{"formula": "HF2⁻-mediated Ge–O bond scission in the SiGe model cluster GeH(SiH3)2-OH in water", "case": "3 added explicit waters, c(etchant) = 1 mol/L, along the associative path", "xc": "PBE0-D3(BJ)/SMD//B3LYP-D4", "remark": "this method missed its lab check; the change with temperature is unreliable", "base-10 logarithm of the per-bond Eyring rate in s⁻¹ at 80 °C and an etchant concentration of 1 mol L⁻¹": 4.3}